Nb2Mn3Fe in #194 / r2SCAN / number of electrons in occupied 4d states per Nb atom: 4.4 / normalized first moment of the occupied Nb 4d projected density of states about E_F: -2.29 eV / number of electrons in occupied 3d states per Mn atom: 5.8 / normalized first moment of the occupied Mn 3d projected density of states about E_F: -2.35 eV / number of electrons in occupied 3d states per Fe atom: 6.8 / normalized first moment of the occupied Fe 3d projected density of states about E_F: -2.37 eV
Sr2ZnF6 in Cmce / r2SCAN / number of electrons in occupied 3d states per Zn atom: 10 / occupied Zn 3d band centre relative to the VBM: -3.03 eV / number of electrons in occupied 2p states per F atom: 5.8 / occupied F 2p band centre relative to the VBM: -2.23 eV
C6H7BrO4 in P21 / r2SCAN+rVV10 / number of electrons in occupied 2p states per C atom: 2.5 / occupied C 2p band centre relative to the VBM: -4.78 eV / number of electrons in occupied 1s states per H atom: 0.7 / occupied H 1s band centre relative to the VBM: -4.48 eV / number of electrons in occupied 2p states per O atom: 4.5 / occupied O 2p band centre relative to the VBM: -3.51 eV
C7H14ClN10NdO6 in P-1 / r2SCAN+rVV10 / number of electrons in occupied 5d states per Nd atom: 1.2 / occupied Nd 5d band centre relative to the VBM: -3.86 eV / number of electrons in occupied 2p states per C atom: 2.3 / occupied C 2p band centre relative to the VBM: -5.89 eV / number of electrons in occupied 2p states per O atom: 4.7 / occupied O 2p band centre relative to the VBM: -3.64 eV
Fe3Ni6Ge in #11 / r2SCAN / number of electrons in occupied 4p states per Ge atom: 3.2 / normalized first moment of the occupied Ge 4p projected density of states about E_F: -4.94 eV
Ce2WN4 in #139 / r2SCAN / number of electrons in occupied 5d states per Ce atom: 1.4 / normalized first moment of the occupied Ce 5d projected density of states about E_F: -3.63 eV / number of electrons in occupied 4f states per Ce atom: 1.1 / normalized first moment of the occupied Ce 4f projected density of states about E_F: -0.83 eV / number of electrons in occupied 5d states per W atom: 3.4 / normalized first moment of the occupied W 5d projected density of states about E_F: -4.94 eV
La2Co5Si4 in #69 / r2SCAN / number of electrons in occupied 3p states per Si atom: 3.0 / normalized first moment of the occupied Si 3p projected density of states about E_F: -3.63 eV
Y3Mg3IrCu2 in P-62m / r2SCAN / number of electrons in occupied 4d states per Y atom: 2.3 / normalized first moment of the occupied Y 4d projected density of states about E_F: -1.93 eV / number of electrons in occupied 5d states per Ir atom: 8.5 / normalized first moment of the occupied Ir 5d projected density of states about E_F: -2.45 eV / number of electrons in occupied 3d states per Cu atom: 9.7 / normalized first moment of the occupied Cu 3d projected density of states about E_F: -3.23 eV